First-principles data

Crystal  Space group  Theory  Remark  Enthalpy of formation [eV per atom]
AgCd2Li2  P4/m  DFT (LDA)  doubtful: it includes the strain energy of another functional's geometry  -0.24